[PBEsol] niobium manganese telluride (Nb2MnTe4) (C2/m), spins parallel: largest single-site spin moment (m_max) = 3.661 μB, DOS within ~0.4 eV of EF = 0.584 states/eV per atom, degree of spin polarisation around EF = -4.69 %
[LDA] strontium magnesium iron oxide (Sr3MgFe2O9) (P3m1): magnetic moment per atom = 0.00 μ_B/atom
[M08-SO] BaFeSeO6 (P312), on the lattice of BaFeTeO6: largest single-site spin moment (m_max) = 2.516 μB
[MACE-MPA-0 (machine-learned potential)] intermetallic V2Mn3CoSn2 (R3m): volume = 13.9 Å³ per atom
[PET-OMat-S (machine-learned potential)] intermetallic SrLi2Cu (Cmcm) (remark: without LO-TO splitting): maximum zone-center phonon frequency (no LO-TO splitting) = 340 cm-1
[MACE-MPA-0 (machine-learned potential)] Mn3Pd (Imm2): volume = 13.6 Å³ per atom
[r²SCAN] lanthanum gold oxide (LaAuO2) (Pnnm), +0.5% biaxial strain in the (010) plane: average electron effective mass = 0.43 m_0
[PET-MAD-S 1.6 (machine-learned potential)] intermetallic Sc4LiCu2Zn (R-3m) (remark: without LO-TO splitting): maximum zone-center phonon frequency (no LO-TO splitting) = 399 cm-1
[PBEsol] Sc3AlO (Pm-3m), +1.5% biaxial strain in the (111) plane: DOS within ~0.2 eV of EF = 0.664 states/eV per atom, E_strain = 4.969 meV atom⁻¹, mean in-plane stress (negative in compression) = 3.281 GPa
[LDA+U+SOC] barium indium aluminum oxide (BaInAlO4) (I4mm): calculated minimum direct band gap = 1.259 eV
[r²SCAN] lutetium manganese selenide (LuMn6Se8) (Fm-3m), +2% uniaxial strain along [111] (remark: not the ground state): DOS within ~0.4 eV of EF = 0.230 states/eV per atom, degree of spin polarisation around EF = 39.24 %, largest single-site spin moment (m_max) = 4.479 μB, E_strain = 0.744 meV atom⁻¹, longitudinal stress in uniaxial tension (+) or compression (−) = 0.398 GPa
[PBEsol+SOC] HfPo (P63/mmc) (remark: doubtful: the average over energy may be far from the value at the Fermi level itself, and can even change the other way): DOS within ~0.2 eV of EF = 0.589 states/eV per atom
[SevenNet-0 (machine-learned potential)] SrBi2NbO6 (R3) (remark: doubtful: it relaxed to a cell whose proportions differ from the given one's by over 8%): GH = 16.36 GPa, Young's modulus (Voigt–Reuss–Hill average) = 45.49 GPa, C11 = 105.8 GPa, C12 = 82.80 GPa, C13 = 48.06 GPa, C33 = 78.14 GPa
[HSE06] Cd4SSeTe2 (I-42m): calculated band gap Eg = 1.44 eV
[r²SCAN] intermetallic Cu8AgAu (P2/m): density = 10.47 g/cc, mean nearest-neighbor separation = 2.530 Å, unit-cell parameter a = 4.620 Å, b = 2.663 Å, unit-cell edge length c = 10.60 Å, conventional unit-cell parameter β = 98.54 deg
[r²SCAN] lithium magnesium tin sulfide (Li2MgSnS4) (I-4): volume = 22.2 Å³ per atom